## Ga$_{5}$InP$_{2}$As$_{4}$ in Cm, neutral point defect $\mathrm{In_{As}}$ (site 1 of 4), 36-site supercell, all Δμ = 0 relative to the elemental phases
MACE-MPA-0 (machine-learned potential) results
formation energy: 1.7 eV

## Sc2IrInO8 in Cmmm, neutral Ir-on-Sc antisite, 24-atom cell, from the pure elements
r²SCAN+rVV10 results
formation energy: 6.3 eV

## CdIn4Sb4Se in Cm, neutral Ar interstitial, 30-atom cell, from the pure elements
hybrid DFT (HSE06) results
remark: doubtful: it includes the strain energy of another functional's geometry
formation energy: 1.9 eV

## ZnTi$_{3}$N$_{2}$ in P6$_{3}$/mmc, neutral point defect $\mathrm{V_{Zn}}$, 48-site supercell, all Δμ = 0 relative to the elemental phases
DFT (PBEsol) results
formation energy: 2.5 eV

## ZnWNb$_{6}$ in I4/mmm, neutral point defect $\mathrm{V_{W}}$, 32-site supercell, all Δμ = 0 relative to the elemental phases
hybrid DFT (HSE06) results
remark: doubtful: it includes the strain energy of another functional's geometry
formation energy: 2.3 eV

## AgAu$_{4}$La$_{2}$Ge$_{3}$ in P$\bar{4}$m2, neutral point defect $\mathrm{Ag_{Au}}$ (site 3 of 3), 30-site supercell, all Δμ = 0 relative to the elemental phases
PET-MAD-S 1.6 (machine-learned potential) results
formation energy: 0.7 eV

## GaRbCs$_{2}$F$_{6}$ in Fm$\bar{3}$m, neutral point defect $\mathrm{Cs_{Rb}}$, 40-site supercell, all Δμ = 0 relative to the elemental phases
DFT (r2SCAN) results
formation energy: 0.4 eV

## V5B2Ge in I4/mcm, neutral O interstitial, 32-atom cell, from the pure elements
r²SCAN+rVV10 results
remark: doubtful: it includes the strain energy of another functional's geometry
formation energy: -2.9 eV

## InCu$_{6}$O$_{8}$Cl in Fm$\bar{3}$m, neutral point defect $\mathrm{H_{i}}$, 32-site supercell, all Δμ = 0 relative to the elemental phases
hybrid DFT (HSE06) results
remark: doubtful: it includes the strain energy of another functional's geometry
formation energy: -0.5 eV

## ScLa$_{3}$O in Pm$\bar{3}$m, neutral point defect $\mathrm{H_{i}}$, 35-site supercell, all Δμ = 0 relative to the elemental phases
PET-OMat-S (machine-learned potential) results
formation energy: -0.7 eV

## SnLa$_{2}$I$_{2}$ in P$\bar{3}$m1, neutral point defect $\mathrm{Ar_{i}}$, 35-site supercell, all Δμ = 0 relative to the elemental phases
HSE06+D3(BJ) results
remark: doubtful: it includes the strain energy of another functional's geometry
formation energy: 0.7 eV

## WFePd6 in P4/mmm, neutral W vacancy, 32-atom cell, from the pure elements
hybrid DFT (HSE06) results
remark: doubtful: it includes the strain energy of another functional's geometry
formation energy: -1.1 eV

## ordered W$_{0.75}$Mo$_{0.25}$ in Fm$\bar{3}$m, neutral point defect $\mathrm{V_{W}}$ (next to 8 W), 32-atom supercell, Mo-rich conditions
hybrid DFT (HSE06) results
remark: doubtful: it includes the strain energy of another functional's geometry
formation energy: 4.1 eV

## AlIn$_{4}$AgSe$_{8}$ in P$\bar{4}$2m, neutral point defect $\mathrm{V_{Se}}$ (next to 1 Al and 2 In), 28-site supercell, all Δμ = 0 relative to the elemental phases
hybrid DFT (HSE06) results
remark: doubtful: it includes the strain energy of another functional's geometry
formation energy: 2.4 eV

## SnPb$_{3}$S$_{3}$Se in Cm, neutral point defect $\mathrm{V_{Pb}}$ (site 6 of 6), 48-site supercell, all Δμ = 0 relative to the elemental phases
DFT (r2SCAN) results
remark: doubtful: it includes the strain energy of another functional's geometry
formation energy: 1.4 eV

## GaRhMg$_{4}$ in I4/mcm, neutral point defect $\mathrm{V_{Ga}}$, 24-site supercell, all Δμ = 0 relative to the elemental phases
DFT (r2SCAN) results
formation energy: 1.7 eV